Calculated properties

[GGA-PBEsol] NiZnS₂ [No. 12]: mean distance from the Ni site to its 4 nearest neighbours = 2.188 Å
[GGA-PBEsol] AuNi₂SbO₄ [No. 10]: mean distance from the Ni site to its 4 nearest neighbours = 1.892 Å